First-principles data

When CrIr2 (C2/m) is calculated with BEEF-vdW, the cell volume per atom is 13.6 Å³/atom.

When In5Ga3N8 (C2/m) is calculated with hybrid DFT (HSE06), the cell volume per atom is 11.3 Å³/atom.